Task: estimate the r2SCAN result for CsH<sub>3</sub> (Cmcm).
Answer: minimum H–H interatomic distance 0.76 Å and shortest Cs–H distance 3.03 Å

Q: What does r2SCAN+rVV10 give for C<sub>8</sub>H<sub>12</sub>N<sub>2</sub>O<sub>3</sub> (P2<sub>1</sub>)?
A: The mean atoms-in-molecules (AIM) basin volume for C is 6.9 Å³, the mean atoms-in-molecules (AIM) basin volume for H is 5.5 Å³, the mean atoms-in-molecules (AIM) basin volume for O is 17.2 Å³ and the mean atoms-in-molecules (AIM) basin volume for N is 11.8 Å³.

Q: What does r2SCAN give for HfVCo (Amm2)?
A: The formation energy from the elements is -0.19 eV per atom.

Q: What does r2SCAN+rVV10 give for Sb3NS3 (P63/m)?
A: The m* of holes parallel to the (001) plane is 6.1 m0 and the m<sub>h</sub>* (∥ c) is 0.088 m0.

Q: What does r2SCAN give for Ir2InB2 (I4/mmm)?
A: The average interband ε₂ between 800 and 2500 nm is 18.

Task: estimate the r2SCAN result for Mg<sub>2</sub>TiIr<sub>5</sub>Si<sub>2</sub> (P4/mbm).
Answer: ρλ along the worst axis 87.0 ×10⁻¹⁶ Ω m²

Q: What does r2SCAN give for TiPo (P6<sub>3</sub>/mmc)?
A: The mean atoms-in-molecules (AIM) basin volume for Ti is 14.2 Å³ and the mean atoms-in-molecules (AIM) basin volume for Po is 38.2 Å³.

Q: What does r2SCAN+rVV10 give for RbAg2ReBr8 (P-1)?
A: The atomic volume is 29.1 A^3/atom.

Q: What does r2SCAN give for TaCr<sub>2</sub>B<sub>4</sub> (Immm)?
A: The net magnetic moment μ is 0.00 Bohr magnetons per atom.

Q: What does r2SCAN+rVV10 shifted to the HSE06 gap give for CsYGeCl<sub>6</sub> (P312)?
A: The ordinary-ray index of refraction at a wavelength of 589 nm is 1.81 and the refractive index along the c axis at 589 nm is 1.77.

Task: estimate the r2SCAN result for Sr<sub>2</sub>YZn<sub>6</sub> (P6/mmm).
Answer: formation energy from the elements -0.27 eV per atom

Task: estimate the r2SCAN+rVV10 result for Au1 N1 Sr3 (Pm-3m).
Answer: unscreened Drude ħω_p 3.21 eV, lowest volume plasmon energy E<sub>p</sub> 6.73 eV, total solar absorptance of an opaque surface 54 %, daylight transmittance of a 10 nm film 70 % and average interband ε₂ between 800 and 2500 nm 15

Task: estimate the r2SCAN result for NaTi<sub>2</sub>O<sub>2</sub>(AsO<sub>4</sub>) (C2/c).
Answer: splitting of the top two valence bands 0.29 eV

Task: estimate the r2SCAN result for As2 Fe1 Ru1 V2 (Pm).
Answer: effective mass of electrons 0.56 m0

Task: estimate the r2SCAN result for Li<sub>2</sub>CeSc<sub>2</sub>Se<sub>6</sub> (C2/m).
Answer: cerium 5d occupation number per atom 2.2, cerium 4f occupation number per atom 1.0, cerium 4f band centre (filled states only, valence band top at zero) -0.70 eV, scandium 3d occupation number per atom 1.6, selenium 4p occupation number per atom 4.7 and selenium 4p band centre (filled states only, valence band top at zero) -1.73 eV

Q: What does r2SCAN give for KFeRhSe3 (P-1)?
A: The formation energy from the elements is -0.75 eV per atom.